DFT results

transition-state theory on HSE06-D3(BJ)//r2SCAN+rVV10 predicts that the reaction O-H* + HfCp(OMe)3 → O-Hf(OMe)3* + CpH (HfCp(OMe)3 = (cyclopentadienyl)trimethoxohafnium) on methyl-functionalized amorphous SiO2 (model of SiOCH) with 2.8 Si-CH3/nm² and 1.4 OH/nm² (10 Pa gas pressure, 1.45 nm² cell) (remark: r2SCAN+rVV10 missed its lab check on sticking probabilities; one patch of a glass that a learned potential made; the slab may have a lower form; with estimated vibrations) has a log10 of the rate constant of the reaction from the adsorbed state in s⁻¹ (250 °C) of 4.1. transition-state theory on HSE06-D3(BJ)//r2SCAN+rVV10 gives the reaction MoCl5 → MoCl4* + Cl* at a full inhibitor layer of methanethiol (bound by MeSH + OH* → CH3S* + H2O; 4.5 per nm²) on amorphous Al2O3 with 7.2 OH per nm² (1.11 nm² cell, gas at 10 Pa) (remark: not checked against measurements; from a constrained structure, not a true saddle; one patch of a glass that a learned potential made; the slab has a lower form; with estimated vibrations) a log10 of the rate constant of the reaction from the adsorbed state in s⁻¹ (400 °C) of 0.4. transition-state theory on HSE06-D3(BJ)//r2SCAN+rVV10 predicts that the reaction O-[C3H9Si]* + Hf(NMe2)4 → O-Hf(NMe2)3* + [C3H9Si]NMe2 (Hf(NMe2)4 = tetrakis(dimethylamido)hafnium) at a full inhibitor layer of (dimethylamino)trimethylsilane (bound by SiMe3(NMe2) + H* → SiC3H9* + C2H7N; 2.0 per nm²) on β-Si3N4(0001) with surface group densities of 6.0 nm⁻² (OH) and 6.0 nm⁻² (NH) (10 Pa gas pressure, 1.50 nm² cell) (remark: not checked against measurements; from a constrained structure, not a true saddle; the slab has a lower form; with estimated vibrations) has a log10 of the rate constant of the reaction from the adsorbed state in s⁻¹ (250 °C) of -11.8. transition-state theory on HSE06-D3(BJ)//r2SCAN+rVV10 predicts that the reaction O-H* + BuCCH → O-(BuCCH·H)* (BuCCH = 1-hexyne) on a-HfO2 slab with 6.7 surface OH per nm² (10 Pa gas pressure, 1.19 nm² cell) (remark: r2SCAN+rVV10 missed its lab check on sticking probabilities; a lower path may exist; one patch of a glass that a learned potential made) has a log10 of the rate constant of the reaction from the adsorbed state in s⁻¹ (250 °C) of -6.6. transition-state theory on rev-vdW-DF2//r2SCAN+rVV10 predicts that the reaction [C11H19O2]* + Hf(NMe2)4 → NMe2* + [C11H19O2]Hf(NMe2)3* (Hf(NMe2)4 = tetrakis(dimethylamido)hafnium) at a full inhibitor layer of 2,2,6,6-tetramethyl-3,5-heptanedione (enol) (bound by Hthd → C11H19O2* + ½ H2; 1.3 per nm²) on pristine W(110) (10 Pa gas pressure, 1.48 nm² cell) (remark: not checked against measurements; from a constrained structure, not a true saddle; with estimated vibrations) has a log10 of the rate constant of the reaction from the adsorbed state in s⁻¹ (250 °C) of -39.4. transition-state theory on rev-vdW-DF2//r2SCAN+rVV10 predicts that the reaction [C5H14NSi]* + Hf(NEtMe)4 → NEtMe* + [C5H14NSi]Hf(NEtMe)3* (Hf(NEtMe)4 = tetrakis(ethylmethylamido)hafnium) at a full inhibitor layer of (dimethylamino)trimethylsilane (bound by SiMe3(NMe2) → SiC5H14N* + ½ H2; 1.9 per nm²) on pristine Ru(0001) (10 Pa gas pressure, 1.57 nm² cell) (remark: not checked against measurements; from a constrained structure, not a true saddle; with estimated vibrations) has a log10 of the rate constant of the reaction from the adsorbed state in s⁻¹ (250 °C) of -17.5.